First-principles data

- AlZnCa6 [I4/mmm], (100) surface plane, 10.5 Å thick film: HSEsol near-Fermi-level density of states (DOS, window half-width ≈ 0.2 eV) 0.560 states/eV per atom
- Zn5Ir4, thin (110)-oriented layer, ≈11-Å-thick layer, film plane {100} in the underlying cubic frame, outermost Zn exchanged for Cd: HSE near-Fermi-level density of states (DOS, window half-width ≈ 0.2 eV) 0.579 states/eV per atom
- In2ZnPd8, thin (110)-oriented layer, film thickness ~12 Å, plane indexed on the ordered lattice, Cd replacing the outermost In atoms: HSE near-Fermi-level density of states (DOS, window half-width ≈ 0.2 eV) 0.259 states/eV per atom
- In3ZnSr4 [P4/mmm], (110) surface plane, 13.9 Å thick film: r²SCAN near-Fermi-level density of states (DOS, window half-width ≈ 0.2 eV) 0.729 states/eV per atom
- InPd2 [Pnma], (010) surface plane, 8.4 Å thick film: r2SCAN+SOC near-Fermi-level density of states (DOS, window half-width ≈ 0.2 eV) 0.411 states/eV per atom
- V2CAs2 [R-3m]: LDA near-Fermi-level density of states (DOS, window half-width ≈ 0.2 eV) 0.694 states/eV per atom
- Sn2GaSb [I-42d], (110) surface plane, 4.5 Å thick film: HSEsol near-Fermi-level density of states (DOS, window half-width ≈ 0.2 eV) 0.320 states/eV per atom
- UOs2 [P63/mmc], (10-10) surface, 14.0 Å film: optPBE-vdW near-Fermi-level density of states (DOS, window half-width ≈ 0.2 eV) 1.929 states/eV per atom
- AlZnZr2 [I4/mmm], (100) surface plane, 10.7 Å thick film: GGA-PBEsol near-Fermi-level density of states (DOS, window half-width ≈ 0.2 eV) 0.982 states/eV per atom
- Nb6MoCr [I4/mmm], (100) surface, 4.5 Å film: HSE (remark: doubtful: the cells may be in different spin or electronic states, so their differences needn't come from the stated change) near-Fermi-level density of states (DOS, window half-width ≈ 0.2 eV) 1.024 states/eV per atom
- FeNi2 [I4/mmm], (110) surface, 8.7 Å film: GGA-PBEsol near-Fermi-level density of states (DOS, window half-width ≈ 0.2 eV) 0.967 states/eV per atom, spin polarisation of the electronic states near the Fermi level -58.06 %, largest atomic spin magnetic moment 2.963 Bohr magnetons
- Cu4Au3Rh [C2/m], (100) surface plane, 6.0 Å thick film: GGA-PBEsol (remark: doubtful) near-Fermi-level density of states (DOS, window half-width ≈ 0.2 eV) 0.485 states/eV per atom
- BaNiGe [Pnma], (100) surface, 11.7 Å film: GGA-PBEsol near-Fermi-level density of states (DOS, window half-width ≈ 0.2 eV) 0.763 states/eV per atom
- Ti4Mg2CN [P-3m1], (11-20) surface plane, 6.1 Å thick film: r²SCAN near-Fermi-level density of states (DOS, window half-width ≈ 0.2 eV) 0.869 states/eV per atom
- CuTiHf [I4mm], (110) surface plane, 6.4 Å thick film: r²SCAN near-Fermi-level density of states (DOS, window half-width ≈ 0.2 eV) 1.355 states/eV per atom
- Zn3AuMg4 [R-3m], (10-10) surface plane, 5.3 Å thick film: r²SCAN near-Fermi-level density of states (DOS, window half-width ≈ 0.2 eV) 0.376 states/eV per atom
- RhIr8, thin (100)-oriented layer, ≈8-Å-thick layer, film plane {110} in the underlying cubic frame, outermost Ir exchanged for Au: MS1 near-Fermi-level density of states (DOS, window half-width ≈ 0.2 eV) 1.230 states/eV per atom
- IrZrSi, thin (100)-oriented layer, approximately 13 Å thick, with Ge on the outermost Si sites: r²SCAN near-Fermi-level density of states (DOS, window half-width ≈ 0.2 eV) 0.615 states/eV per atom
- Al4CoTi [Amm2], (010) surface plane, 3.9 Å thick film: GGA-PBEsol near-Fermi-level density of states (DOS, window half-width ≈ 0.2 eV) 0.736 states/eV per atom
- KNi2Sb2P2 [Immm], (100) surface, 12.6 Å film: r²SCAN near-Fermi-level density of states (DOS, window half-width ≈ 0.2 eV) 0.507 states/eV per atom
- SnPd2Tb, thin (110)-oriented layer, ≈10-Å-thick layer: r²SCAN (remark: doubtful: the cell isn't fully relaxed) near-Fermi-level density of states (DOS, window half-width ≈ 0.2 eV) 0.905 states/eV per atom, spin polarisation of the electronic states near the Fermi level -35.17 %, largest atomic spin magnetic moment 6.008 Bohr magnetons
- eta-TiNi3 [P63/mmc], (0001) surface, 6.2 Å film: r²SCAN near-Fermi-level density of states (DOS, window half-width ≈ 0.2 eV) 1.209 states/eV per atom
- PdCo3Fe4 [I4/mmm], (100) surface plane, 3.8 Å thick film: r²SCAN near-Fermi-level density of states (DOS, window half-width ≈ 0.2 eV) 0.517 states/eV per atom, spin polarisation of the electronic states near the Fermi level -47.73 %, largest atomic spin magnetic moment 3.226 Bohr magnetons
- RhSr6Sb2 [P-62m], (10-10) surface plane, 15.0 Å thick film: HSE03 (remark: doubtful) near-Fermi-level density of states (DOS, window half-width ≈ 0.2 eV) 0.449 states/eV per atom